Computed values

Within GGA-PBEsol, germanium-doped Hf₀.₇₅Zr₀.₂₅O₂, antipolar orthorhombic phase (Pbca), dopant concentration 6.25% of cation sites (stress-free, one quasi-random Hf23Zr7Ge2O64 cell) (remark: not checked against measurements) is found to have a total energy relative to the ferroelectric orthorhombic phase (Pca21) of 5.2 meV per formula unit.